DFT results

r2SCAN + SOC gives C9H16O3 (space group P21, No. 4) a VB spin splitting of 3 meV and a spin splitting of the conduction band of 0.00 meV. r2SCAN + SOC gives Rb2Mo2O7 (space group P-1) a VB spin splitting of 0.00 meV, a VB spin-splitting coefficient α of 0.00 eV Å, a spin splitting of the conduction band of 0.00 meV and a spin-splitting coefficient α for conduction electrons of 0.00 eV Å. r2SCAN + SOC predicts that Ag2CdCl4 (space group I-42m, No. 121) has a VB spin splitting of 5 meV, a VB spin-splitting coefficient α of 0.11 eV Å and a spin splitting of the conduction band of 0.00 meV. r2SCAN + SOC gives K3IF8 (space group I4/mmm, No. 139) a VB spin splitting of 0.00 meV, a VB spin-splitting coefficient α of 0.00 eV Å, a CB split-off energy of 0.99 eV, a spin splitting of the conduction band of 0.00 meV and a spin-splitting coefficient α for conduction electrons of 0.00 eV Å. r2SCAN + SOC predicts that C4H12FeN10S4 (space group P-1) has a VB spin splitting of 0.00 meV, a VB spin-splitting coefficient α of 0.00 eV Å, a spin splitting of the conduction band of 0.00 meV and a spin-splitting coefficient α for conduction electrons of 0.00 eV Å. r2SCAN + SOC predicts that AgIn5S8 (space group F-43m, No. 216) has a VB spin splitting of 11 meV and a spin splitting of the conduction band of 0.00 meV. r2SCAN + SOC predicts that Rb2PbCdCl6 (space group Fm-3m) has a VB spin splitting of 0.00 meV, a VB spin-splitting coefficient α of 0.00 eV Å, a spin splitting of the conduction band of 0.00 meV and a spin-splitting coefficient α for conduction electrons of 0.00 eV Å. r2SCAN + SOC predicts that CaAcAl3O7 (space group P21, No. 4) has a VB spin splitting of 21 meV, a VB spin-splitting coefficient α of 0.11 eV Å and a spin splitting of the conduction band of 0.00 meV. r2SCAN + SOC gives LiZrPdTl (space group F-43m, No. 216) a VB spin splitting of 12 meV, a spin splitting of the conduction band of 21 meV and a spin-splitting coefficient α for conduction electrons of 0.38 eV Å. r2SCAN + SOC gives CHO (space group P-1, No. 2) a VB spin splitting of 0.00 meV, a VB spin-splitting coefficient α of 0.00 eV Å, a spin splitting of the conduction band of 0.00 meV and a spin-splitting coefficient α for conduction electrons of 0.00 eV Å. r2SCAN + SOC predicts that C2H5Cl (space group P21/c) has a VB spin splitting of 0.00 meV, a VB spin-splitting coefficient α of 0.00 eV Å, a spin splitting of the conduction band of 0.00 meV and a spin-splitting coefficient α for conduction electrons of 0.00 eV Å. r2SCAN + SOC gives ordered Ta1.8Nb0.2O5 (space group I-4, No. 82) a VB spin splitting of 3 meV, a spin splitting of the conduction band of 21 meV and a spin-splitting coefficient α for conduction electrons of 0.20 eV Å.